Ti3B2 [P4/mbm, tetragonal] was studied in r2SCAN meta-GGA, where its formation energy per atom equals -0.64 eV/atom.
Within r2SCAN meta-GGA, SrZnF5 [C2/c, monoclinic] is found to have a formation energy per atom of -2.88 eV/atom.
PrFe2Si2 [I4/mmm, tetragonal] was studied in r2SCAN meta-GGA, where its formation energy per atom equals -0.50 eV/atom.
Within r2SCAN meta-GGA, LaY2Mg3Ir3 [Amm2] is found to have a formation energy per atom of -0.68 eV/atom.
LaCo2Si [P6_3/mmc, hexagonal] was studied in r2SCAN meta-GGA, where its formation energy per atom equals -0.38 eV/atom.
Sr2HfSnO6 [Fm-3m, cubic] was studied in r2SCAN meta-GGA, where its formation energy per atom equals -3.05 eV/atom.
Within r2SCAN meta-GGA, YbBe2H6 [P-1, triclinic] is found to have a formation energy per atom of -0.26 eV/atom.
Within r²SCAN+U, Ni2Fe3Cr(PO4)6 [R3, rhombohedral] is found to have a formation energy per atom of -2.11 eV/atom.